Computed values

At the DFT (LDA) level, a bilayer of PtSSe (S-Pt-Se from the bottom) on GaS sliding from AbbA BaC to AbbA CbA stacking (anion positions in capital letters, lowest plane first, strained to remove the lattice mismatch) (remark: not checked against measurements) shows a peak interlayer shear stress (out of AbbA CbA stacking) of 744 MPa.
At the r2SCAN+rVV10 level, a bilayer of WSiGeN4 (N-Si-N-W-N-Ge-N from the bottom) on WSiGeN4 (N-Ge-N-W-N-Si-N from the bottom) sliding from AbBcBbA BaAcAaB to AbBcBbA CbBaBbC stacking (sites lettered from the bottom, anions in capitals) (remark: not checked against measurements) shows a peak interlayer shear stress (out of AbBcBbA BaAcAaB stacking) of 1368 MPa.
At the rev-vdW-DF2 level, a 180°-twisted (antiparallel) SnS₂ bilayer whose stacking slides from AbC AcB to AbC BaC (under 2 GPa of vertical compressive stress, atomic planes lettered upward, capitals mark anions) (remark: not checked against measurements) shows a theoretical shear strength for interlayer slip of 795 MPa.
According to optB86b-vdW, a 0°-aligned WS₂ bilayer undergoing interlayer slip from AbA-BcB to AbA-CaC stacking (under 1 GPa of vertical compressive stress, atomic planes lettered upward, capitals mark anions) (remark: not checked against measurements) has a theoretical shear strength for interlayer slip of 649 MPa.
At the rev-vdW-DF2 level, a parallel-oriented BN bilayer during a lateral shift of its top layer from Ab Bc to Ab Ca stacking (anion sites in capitals, lowest plane first, at a biaxial strain of +2%) (remark: not checked against measurements) shows a theoretical shear strength for interlayer slip of 271 MPa.